With HSE06 ΔSCF on r²SCAN+rVV10 geometries, we obtain for a surface Zr atom (bonded to H and 6 O; 0.9 Å below the adsorbate-free surface's top heavy atom; one of 2 alike) beside intact adsorbed SiH4 on clean (1̄11)-oriented monoclinic ZrO₂ surface (areal coverage of 0.75 per square nanometer) (remark: its lab check passed, but had no case like this; its calibration, in a metal, may not carry over; at best metastable, as a reacted form is lower; less sure for a transition metal in a compound) a core-level Zr 3d5/2 binding energy (from the vacuum level of the adsorbate-free surface, calibrated to one measured line) of 186.60 eV.

Calculations on a Zr atom (bonded to 4 Cl, and to O and F of the surface) of intact adsorbed ZrCl4 on fluorine-terminated m-HfO₂(001) with a bridging F density of 7.6 nm⁻² (areal coverage of 0.95 per square nanometer) with r²SCAN ΔSCF on r²SCAN+rVV10 geometries (remark: its lab check passed, but had no case like this; one of several forms of this termination; the surface is metastable, as it has a lower form; its calibration, in a metal, may not carry over; less sure for a transition metal in a compound) yield a core-level Zr 3d5/2 binding energy (from the vacuum level of the adsorbate-free surface, calibrated to one measured line) of 188.23 eV.

Calculations on a Zr atom (in C12H33N4Zr; bonded to 4 N, and to 2 O of the surface) of reacted Zr(NEtMe)4 (turned into C12H33N4Zr (with H from the slab, on Ga and O)) on amorphous InGaZnO4 with 6.9 OH per nm² (coverage 0.43 per nm²) with r²SCAN ΔSCF on r²SCAN+rVV10 geometries (remark: its lab check passed, but had no case like this; one small patch, and a learned potential made the glass; the surface is metastable, as it has a lower form; its calibration, in a metal, may not carry over; other products may be lower; less sure for a transition metal in a compound) yield a core-level Zr 3d5/2 binding energy (from the vacuum level of the adsorbate-free surface, calibrated to one measured line) of 185.34 eV.

Calculations on a Zr atom (in C9H24N3Zr; bonded to 3 N, and to 2 O of the surface) of the adsorbed product of the step O-H* + Zr(NEtMe)4 → O-Zr(NEtMe)3* + HNEtMe on hydroxyl-terminated hexagonal La₂O₃(0001) with a surface OH density of 10.0 nm⁻² (areal coverage of 0.83 per square nanometer) with HSE06 ΔSCF on r²SCAN+rVV10 geometries (remark: its lab check passed, but had no case like this; one of several forms of this termination; the surface is metastable, as it has a lower form; its calibration, in a metal, may not carry over; the product may have lower forms; a little less sure, as it converged slowly; less sure for a transition metal in a compound) yield a core-level Zr 3d5/2 binding energy (from the vacuum level of the adsorbate-free surface, calibrated to one measured line) of 184.02 eV.